## 6-atom Mo cluster on the bare m-WO3(001) surface, most stable horizontal arrangement
r2SCAN+rVV10 results
remark: may include a change of the surface itself; an atom lies within the surface; the flat form isn't level
shortest Mo-Mo distance within the cluster: 2.29 Å
shortest distance to a surface O atom: 1.99 Å
net Bader charge on the cluster: 4.10 e
net Hirshfeld spin moment on the cluster: 1.0 μB
adhesion energy against the free cluster frozen in this shape (positive if bound): 12.68 eV